Computed values

Ce2Pt2Pb (space group P4/mbm) was studied in r2SCAN, where its ΔE_f equals -1.09 eV per atom.

K3Cr3TiO8 (space group R-3m) was studied in r²SCAN+U, where its ΔE_f equals -2.42 eV per atom.

Sr2Pt3AgBi4 (space group P-4m2) was studied in r²SCAN+rVV10, where its ΔE_f equals -0.55 eV per atom.

Within r2SCAN, La2RhPtIn4 (space group Amm2) is found to have a ΔE_f of -0.83 eV per atom.

Eu3Rh2H12 (space group P-3m1) was studied in r2SCAN, where its ΔE_f equals -0.59 eV per atom.

Within r2SCAN, scandium tellurate (space group P4_2/mnm) is found to have a ΔE_f of -2.69 eV per atom.

Ba2Au4In3Sb (space group P-4m2) was studied in r2SCAN, where its ΔE_f equals -0.64 eV per atom.

Within r²SCAN+rVV10, potassium auride oxide (space group Pm-3m) is found to have a ΔE_f of -0.81 eV per atom.

Cs2InTiCl6 (space group Immm) was studied in r²SCAN+U+rVV10, where its ΔE_f equals -1.92 eV per atom.

Ca4Zn2N (space group I41/amd) was studied in r2SCAN, where its ΔE_f equals -0.48 eV per atom.

Within r2SCAN, Pd8GeP2 (space group C2/m) is found to have a ΔE_f of -0.47 eV per atom.

Within r²SCAN+rVV10, Hg2TcO4 (space group I-42m) is found to have a ΔE_f of -1.00 eV per atom.

Within r²SCAN+rVV10, Ca(NH3BH3)2(BH4)2 (space group Aea2) is found to have a ΔE_f of -0.36 eV per atom.

Within r2SCAN, Ti2Pd2InAl (space group P-6m2) is found to have a ΔE_f of -0.57 eV per atom.

Within r²SCAN+rVV10, CsLiS (space group P4/nmm) is found to have a ΔE_f of -1.42 eV per atom.

Within r2SCAN, BaPdIn3 (space group Cmcm) is found to have a ΔE_f of -0.63 eV per atom.

KCuCl4 (space group P21/c) was studied in r²SCAN+rVV10, where its ΔE_f equals -1.19 eV per atom.

C15H18Cl2O (space group C2) was studied in r²SCAN+rVV10, where its ΔE_f equals -0.14 eV per atom.

Sc5TiAl6 (space group Immm) was studied in r2SCAN, where its ΔE_f equals -0.43 eV per atom.

Within r2SCAN, AlMo4Te4Se4 (space group F-43m) is found to have a ΔE_f of -0.56 eV per atom.

La2VN2 (space group C2/m) was studied in r2SCAN, where its ΔE_f equals -1.21 eV per atom.

Within r2SCAN, YZr2F11 (space group Ibam) is found to have a ΔE_f of -4.16 eV per atom.

Within r²SCAN+rVV10, PoCl (space group C2/m) is found to have a ΔE_f of -0.57 eV per atom.

Within r²SCAN+rVV10, RbAuGeSe3 (space group C2/m) is found to have a ΔE_f of -0.61 eV per atom.

Within r²SCAN+rVV10, Cs3RbPu2Br9 (space group C2/m) is found to have a ΔE_f of -1.98 eV per atom.

CaCoRuO6 (space group P312) was studied in r²SCAN+U, where its ΔE_f equals -1.54 eV per atom.

Within r2SCAN, LiPrGe (space group P-62m) is found to have a ΔE_f of -0.77 eV per atom.

Within r²SCAN+rVV10, C16H12N6O2 (space group P2_1/c) is found to have a ΔE_f of -0.01 eV per atom.

ZrTi2NiPd3As4 (space group Pm) was studied in r2SCAN, where its ΔE_f equals -0.80 eV per atom.

RbPaOSe2 (space group P2_1/m) was studied in r²SCAN+rVV10, where its ΔE_f equals -2.19 eV per atom.

Within r²SCAN+rVV10, C8H8HoNO9 (space group P-1) is found to have a ΔE_f of -1.05 eV per atom.

CH8CuN2O5P2 (space group C2/c) was studied in r²SCAN+rVV10, where its ΔE_f equals -0.85 eV per atom.